{"formula": "rhombohedral BaBiO₃", "sg": "R3̄, No. 148", "case": "germanium-on-bismuth substitution (site 2 of 2), sublattice concentration 1/6", "xc": "r2SCAN", "cell length a [Å]": 6.069, "length of lattice vector c [Å]": 14.83, "average distance from the dopant site to its 6 nearest neighbors [Å]": 1.943, "relative change in mean atomic volume [%]": -4.891}
{"formula": "monoclinic Ag1 Ge1 S2 Se1", "sg": "C2/m, No. 12", "xc": "r²SCAN+D3(BJ)", "cell length a [Å]": 13.13, "b lattice parameter [Å]": 3.537, "length of lattice vector c [Å]": 9.932, "D_calc [g/cm3]": 4.669, "average nearest-neighbor distance [Å]": 2.307, "lattice angle β of the conventional cell [°]": 93.38}